Within r2SCAN meta-GGA, Ba2TiPbO6 (space group Fm-3m) is found to have a lowest q = 0 optical phonon frequency ν_opt (minus sign if imaginary) of 72.26 cm^-1, an orientationally averaged electronic relative permittivity ε_r,∞ of 5.522, a direction-averaged n(0) of 2.350 and a linear birefringence (e-ray index minus o-ray index) of 0.000. ZrTe (space group P4/nmm) was studied in HSE06 hybrid DFT, where its DOS near E_F (about ±0.4 eV) equals 0.448 states/eV per atom and its highest zone-center phonon frequency of the computed cell equals 206.2 cm^-1.